Computed values

When C4 Ge1 Si4 Sn1 in P3m1, no. 156 (ε_biax = -2% in the (10-10) plane) is calculated with r2SCAN, the DOS within ~0.2 eV of EF is 0.078 states/eV per atom, the E_strained − E_unstrained is 12.69 meV per atom and the mean in-plane stress σ∥ (positive = tensile) is -7.738 GPa.